r²SCAN predicts that YSc2Cu3 (P4/mmm) has a ΔH_f of -0.2 eV per atom.
r²SCAN predicts that Sc2C (Pnnm, no. 58) has a ΔH_f of -0.5 eV per atom.
r²SCAN predicts that Hf6GaAs2 (P-62m, no. 189) has a ΔH_f of -0.8 eV per atom.
r2SCAN+rVV10 gives Tl5ScSe4 (C2/m) a ΔH_f of -0.8 eV per atom.